Simulation summary

Compound & Space group & System & Method & Remark & Result \\
\hline
bare Ir(111) & - & Hf atom (in HfI3; bonded to 3 I, and to 3 Ir of the surface) of reacted HfI4 (split into HfI3 (on Ir) and I (on Ir)), coverage 0.98 per nm² & r2SCAN ΔSCF on r2SCAN+rVV10 geometries & its lab check passed, but had no case like this; its calibration, in a metal, may not carry over; other products may be lower; less sure for a transition metal in a compound & Hf 4f7/2 core-level binding energy (CLBE, Fermi-level reference, aligned to one measured peak) 15.40 eV \\
SiH3(NEt2) adsorbed on Si0.5Ge0.5(100)-(2×1), with one H on each dimer atom & - & molecularly adsorbed at 0.82 per nm² & rev-vdW-DF2//r2SCAN+rVV10 & not checked against measurements; one random arrangement of the alloy & adsorption energy, defined as E(adsorbate/surface) − E(surface) − E(free adsorbate) -0.43 eV \\
InGaZnO₄ (amorphous, low density, 5.24 g/cm³) & - & Zn atom (bonded to 4 O; 2.82 Å from the defect) at interstitial H (charge -1; as a hydroxyl; nearest metals In at 2.4 Å, In at 2.5 Å, Zn at 2.6 Å, Zn at 2.8 Å and Ga at 3.1 Å) & LAK on r2SCAN geometries & such values missed their lab check; a learned potential made the glass; metals trap two of the electrons, and in HSE06 such forms are almost never as stable as charge +1; includes a lasting rearrangement of the glass & QCC C_Q for Zn-67 19.7 MHz \\
γ-TiCu & No. 129 & - & r2SCAN & not checked against measurements & areal ballistic conductance for transport normal to the (001) plane 0.507 ×10¹⁵ S/m²; areal ballistic conductance for transport normal to the (100) plane 0.730 ×10¹⁵ S/m²; areal ballistic conductance for transport normal to the (110) plane 0.700 ×10¹⁵ S/m²; areal ballistic conductance for transport normal to the (101) plane 0.704 ×10¹⁵ S/m²; areal ballistic conductance for transport normal to the (111) plane 0.688 ×10¹⁵ S/m²; average Sharvin conductance per unit area over all plane orientations 0.667 ×10¹⁵ S/m² \\
step HCOOH* + Cl* → HCOO* + HCl* on Mo(110) with a preadsorbed Cl coverage of 8.0 nm⁻² & - & supercell area of 1.12 nm² & optB88-vdW//rev-vdW-DF2 & the same calculation in rev-vdW-DF2 missed its lab check on clean surfaces' barriers; the layer rearranges into a higher form than its reference, and a lower one may exist; the barrier may be far too high, as the path may not begin at the reactant's lowest pose & E_act vs. separately adsorbed reactants 1.16 eV \\
two-atom system of uncharged C and La in free space & - & energies in the center-of-mass system, collision at zero impact parameter, lowest state found & scalar-relativistic Hartree-Fock & not checked against measurements & minimum internuclear distance at a collision energy of 1000 eV 0.4403 Å; minimum internuclear distance at a collision energy of 3000 eV 0.2804 Å \\
sinoite (disilicon dinitride oxide) & - & nearest-neighbor V_Si–V_O pair, charge state 0, total spin 1, approximate point group C1 & DD-PBE0 on HSE06 geometries & the ground state is unsure & total spin population on the N atoms 1.93 electrons; total spin population on the O atoms 0.02 electrons; total spin population on the Si atoms 0.05 electrons \\
two-atom system of uncharged Li and Tc in free space & - & energies in the center-of-mass system, collision at zero impact parameter, lowest state found & scalar-relativistic CCSD(T) & not checked against measurements & minimum internuclear distance at a collision energy of 1000 eV 0.3184 Å; minimum internuclear distance at a collision energy of 3000 eV 0.1842 Å \\
bilayer-stepped 4H-SiC(0001), otherwise H-saturated & - & reaction BH3(g) → BH2* + H* (dissociative adsorption) at two neighbouring atoms of a step's edge (bare C and bare C), 2.62 nm² supercell & r2SCAN+rVV10 & this method missed its lab check on barriers; a spin crossing wasn't calculated & activation barrier from the adsorbed state 0.11 eV; apparent barrier referenced to separated reactants -0.70 eV; reverse activation barrier Ea(rev) 3.66 eV \\
single Mo adatom on W(110) with Ir in a quarter of its top layer & - & - & PBEsol & not checked against measurements; the added element's arrangement is assumed & adatom migration barrier for hopping in the most favourable direction 1.290 eV \\
gaseous RhF2⁺ & - & triplet, cation of: rhodium difluoride & PBE0-D3(BJ)//ωB97X-D3(BJ) & the singlet is spin-contaminated, so the true gap is probably about twice this & singlet–triplet splitting ΔEST (singlet minus triplet, no ZPE) 0.34 eV \\
Hf₀.₅Zr₀.₅O₂(100) thin-film capacitor (tetragonal P42/nmc polymorph) with Ti-terminated TiN(111) electrodes at zero bias (short circuit) & - & 8 cation planes thick, ordered alloy, clamped to the polar phase's lattice, pseudocubic indices, fourfold axis in the plane along the polar phase's long axis, rock-salt TiN strained to fit the film, abrupt single-domain model & PBEsol with a finer k-mesh on r2SCAN+rVV10 geometries & not checked against measurements; the reference film became distorted at an interface & energy measured from that of the same MIM capacitor with a polar film 32 meV per formula unit \\
wurtzite GaN with Lu on 4.17% of the cation sites & - & stress-free, one quasi-random Ga46Lu2N48 cell, single domain & LDA & the same calculation in r2SCAN+rVV10 missed its lab check & piezoelectric charge constant d33 3.3 pm/V; piezoelectric charge constant d31 -1.7 pm/V; piezoelectric charge constant d15 -3.5 pm/V; d33,f with in-plane substrate clamping, along c 2.35 pm/V \\
aqueous cleavage of the Si-O bond of Si(OH)3-OAs(OH)2 (a cluster model of arsenic-doped oxide) by F⁻ & - & 3 extra explicit H2O, [etchant] = 1 M, associative pathway & LC-ωPBE-D3(BJ)/SMD//B3LYP-D4 & this method missed its lab check; the change with temperature is unreliable & common logarithm of the transition-state theory (TST) rate per bond per second in 1 molar etchant at 80 °C 3.8 \\
cubic ruthenium monosilicide (RuSi) & No. 221 & under [111] uniaxial tensile stress & r2SCAN & past the first instability in r2SCAN & lateral strain ε_lat normal to the plane containing the load axis and [11̄0] at 10% longitudinal tensile strain -2.9 %; lateral strain ε_lat normal to the plane containing the load axis and [11̄0] at 12.5% longitudinal tensile strain -3.4 %; lateral strain ε_lat normal to the plane containing the load axis and [11̄0] at 15% longitudinal tensile strain -4.0 %; lateral strain ε_lat normal to the plane containing the load axis and [11̄0] at 17.5% longitudinal tensile strain -4.6 %; lateral strain ε_lat normal to the plane containing the load axis and [11̄0] at 20% longitudinal tensile strain -5.1 %; lateral strain ε_lat normal to the plane containing the load axis and [11̄0] at 22.5% longitudinal tensile strain -5.7 % \\
hydroxylated α-Al2O3(0001), with 15.3 bridging OH per nm² & - & band of the O-H stretch of hydrogen-bonded OH bonded to two Al (one mode per cell) at the reacting site before the step O-H* + O-HfCl3* → (O)2HfCl2* + HCl (earlier: HfCl4 binds at O-H and loses Cl as HCl), 1.4 nm² cell & rev-vdW-DF2 & not checked against measurements & surface-normal component of the infrared intensity per cell 8.1 km/mol \\
hydrogen-covered silicon (110) surface & - & reaction Si2H6(g) + H* → Si2H5* + H2(g) (exchange with a surface group; the molecule's Si atom gives one of its own H atoms to the leaving group, and takes the surface's) at a surface Si atom, 1.25 nm² supercell & transition-state theory on ωB97M-V//r2SCAN+rVV10 & not checked against measurements & log10 of the reaction rate per free site in s⁻¹ from the gas at 1 Torr and 400 °C -10.5; log10 of the reaction rate per free site in s⁻¹ from the gas at 1 Torr and 600 °C -7.1; log10 of the reaction rate per free site in s⁻¹ from the gas at 1 Torr and 800 °C -5.0; log10 of the reaction rate per free site in s⁻¹ from the gas at 1 Torr and 1000 °C -3.4; log10 k_ads→TS (k in s⁻¹) at 400 °C -2.7; log10 k_ads→TS (k in s⁻¹) at 600 °C 1.0 \\
interstitial O in the stack Mo(110)/amorphous SiO₂/Mo(110), with 1.8 additional O/nm² & - & interface 2, 1.4 Å from the electrode's surface plane, 8.9×10¹³ /cm² & PBEsol & one site in one model & number of electrons transferred from the defect to the electrode (Bader) 0.14; atoms-in-molecules (AIM) net charge on the oxygen atom -1.46 e \\
orthorhombic Y₁₁Ni₄In₉ intermetallic & No. 65 & r²SCAN geometry, c < a < b setting & r2SCAN + spin-orbit coupling & - & areal ballistic conductance for transport normal to the (111) plane 0.382 ×10¹⁵ S/m² \\
hexagonal lanthanum oxide & - & nearest-neighbor V_La–N_O pair, defect charge +2, O site with CN = 4, host d(O–La) = 2.37–2.45 Å & r2SCAN & - & net Bader charge of one oxygen atom located 5.5 Å from the centre of the defect -1.42 e; net Bader charge of one oxygen atom located 6.2 Å from the centre of the defect -1.41 e \\
diamond C(111):H surface (one H per top-layer C) & - & band of the C-H stretch of CH bonded to three C (one mode per cell) at the reacting site before the step C-H* + HfCl4 → C-HfCl3* + HCl, 0.9 nm² surface cell & PBEsol & - & average length of the stretching bonds 1.116 Å \\
amorphous 1:2:1 indium-gallium-zinc oxide & - & O atom (bonded to 1 In, 1 Ga and 1 Zn at 1.86 to 2.12 Å), defect-free quenched configuration #4 & LAK on r2SCAN geometries & such values missed their lab check; a learned potential made the glass & ¹⁷O quadrupole coupling constant (C_Q) 3.52 MHz \\
model Ru native oxide: disordered RuO₂ overlayer on Ru(0001), 3.8 OH per nm² & - & tricarbonyl(trimethylenemethane)ruthenium adsorbed on a full inhibitor layer of aniline (bound by aniline + OH* → C6H6N* + H2O; 3.8 per nm²), less one molecule per cell,, 1.57 nm² surface unit cell, gas-phase pressure of 10 Pa & transition-state theory on rev-vdW-DF2//r2SCAN+rVV10 & not checked against measurements; its electronic state is in doubt; one patch of a glass that a learned potential made; with estimated vibrations & common logarithm of the fraction of sites occupied by the intact molecule at equilibrium at 250 °C, disregarding reactions -6.9 \\
Ge(100)-(2×1):H with one H bonded to each Ge of every dimer & - & band of the Ge-N stretch of N bonded to two C and Ge (mixed with the skeletal bend at N bonded to two C and Ge; one mode per cell) at the reacting site after the step Ge-H* + SiMe3(NMe2) → Ge-NMe2* + SiHMe3, 1.3 nm² surface cell & rev-vdW-DF2 & the product may have lower forms & average length of the stretching bonds 1.873 Å \\